First-principles data

At the rev-vdW-DF2 level, HfSn2S5Se [Cm] shows a calculated minimum direct energy gap of 0.750 eV.
At the HSE06 level, a sheet of Ga2SeS shows an IP of 6.51 eV.
At the PBEsol level, a sheet of Mo2SeTe3 [Pm] (1 layer) shows a mean density of states in a window of roughly ±0.2 eV centred on EF of 0.317 states/eV per atom.
According to r2SCAN, α-MoSi2 [I4/mmm] (remark: doubtful: it includes the strain energy of another functional's geometry) has a ΔEf of -0.46 eV atom⁻¹. As measured, MoSi2 (I4/mmm) has a formation enthalpy of -131.9 kJ/mol (298 K).
At the PBE+D3(BJ) level, a nanosheet of Ge2CO2 [I-4m2] (2-layer-thick film) shows a cleavage energy of 0.38 J/m².
According to AM05, the TaP4(101) surface [P4/mmm] (8.1 Å thick layer) has a mean density of states in a window of roughly ±0.2 eV centred on EF of 0.536 states/eV per atom.
At the r2SCAN+D3(BJ)-ATM level, the (11-20) surface of InAlSbAs [P3m1] (15.3 Å film) shows an IP of 5.08 eV.
According to PBE+D3(BJ), ordered In0.75Ga0.25Te0.25Se0.75 [Cm] has a mean spacing of neighbouring layers of 8.349 Å.
At the HSE06@PBE level, the orthorhombic Bi2Se3(100) surface (11.7 Å thick layer) shows an IP of 5.74 eV.
At the PBEsol level, CuCrSe2 [R3m] shows a magnetic moment of 0.75 μB per atom.
According to SCAN, N substituting for O (next to 2 Si and 1 Ti) in TiSiO4 [P2/c] (12.5% N) has a calculated energy gap between occupied and unoccupied states of 1.402 eV.
At the r2SCAN level, the SrCaPBr(110) surface [P4/mmm] (9.2 Å thick layer) (remark: doubtful: it includes the strain energy of another functional's geometry) shows a surface energy of 0.32 J/m².
At the LDA level, the (11-20) surface of CuInS2 [P63/mmc] (9.8 Å film) (remark: doubtful: it includes the strain energy of another functional's geometry) shows a surface energy of 0.57 J/m².
According to HSE06@PBE, the (001) surface of monoclinic HfO2 [P21/c] (5.2 Å film) has a conduction band minimum below the vacuum level of 2.22 eV. In the lab, HfO2 (phase not stated) shows an electron affinity of 2.5 eV.
According to PBE, the V(Br) (q = 0) defect in rutile-type CaBr2 (24-atom supercell, Br-rich conditions) (remark: doubtful: it includes the strain energy of another functional's geometry) has a defect formation energy of 4.36 eV.
According to PET-OMat-S (machine-learned potential), Hf2TiC3 [Cmmm] has a mean atomic volume of 11.8 Å3/atom.
At the PBEsol level, the Pt(Fe) defect (next to 4 Co, 6 Fe and 4 Ni) in Fe3Co2Ni [P4/mmm] (16.7% Pt doping) shows a mean density of states in a window of roughly ±0.4 eV centred on EF of 0.947 states/eV per atom, a spin polarization P close to the Fermi level of -54.58 %, a M_tot per cell of 21.8 Bohr magnetons and a maximum local spin moment of 2.905 Bohr magnetons.
At the PBE level, the Si(Al) defect in InAlO3 [P63/mmc] (site fraction 1/6) shows an a of 3.302 Å, a c-axis lattice parameter of 11.99 Å, a mean distance between the dopant and its 5 nearest neighbours of 1.782 Å and a volumetric strain based on volume per atom of 0.770 %.
According to PBEsol, a sheet of NbWS4 has a work function Φ of 6.00 eV.
According to r2SCAN, the MoSi2C3(010) surface [Imm2] (9.6 Å thick layer) has a work function Φ of 5.25 eV.
At the PBEsol level, ordered AlP0.5As0.5 [Cm] shows a mean atomic volume of 21.6 Å3/atom.
According to revPBE+D3, BiSbSTe2 [R3m] has a calculated Eg of 0.54 eV.
At the rVV10 level, the Sb2SSeTe(010) surface [P21/m] (4.1 Å thick layer) shows a conduction band minimum below the vacuum level of 3.71 eV.
At the PBE level, the L12 La3In(111) surface [Pm-3m] (5.9 Å thick layer) shows a surface energy of 0.72 J/m².
At the r2SCAN level, the V(Pt) (q = 0) defect in C1b MnPtSb (24-atom supercell, referenced to the pure elements) (remark: doubtful: it includes the strain energy of another functional's geometry) shows a defect formation energy of 2.15 eV.
According to LDA, the Ge(Si) (q = 0) defect in Ge2SiN4 [Cc] (28-atom supercell, referenced to the pure elements) (remark: doubtful: it includes the strain energy of another functional's geometry) has a defect formation energy of 2.00 eV.
According to rVV10, a nanosheet of α-GeS (1 layer thick) has a cleavage energy of 0.52 J/m².
At the LDA+U level, CrMoO6 [Pm] (remark: doubtful: it relaxed to a cell whose proportions differ from the given one's by over 8%) shows a hole effective mass (harmonic mean over directions) of 2.391 m_0 and an energy relative to the composition-weighted average of CrO3 and MoO3 in their Ama2 forms of 2.400 meV atom⁻¹.
According to r2SCAN+D3(BJ), ordered Ta0.5Nb0.5WS0.5Se3.5 [Pm] has a mean atomic volume of 21.0 Å3/atom.
According to PET-OMat-S (machine-learned potential), the Pd(Pt) defect in L10 NiPt [P4/mmm] (site fraction 1/16) has an energy of substitution of 0.21 eV.
According to revPBE, the (11-20) surface of VCrMo2N4 [P-3m1] (5.6 Å film) (remark: doubtful) has a work function Φ of 3.67 eV.
At the HSEsol level, 4H-SiC [P63mc] shows a calculated Eg of 3.10 eV. Experiment gives it a band gap of 3.26 eV (4H, 300 K).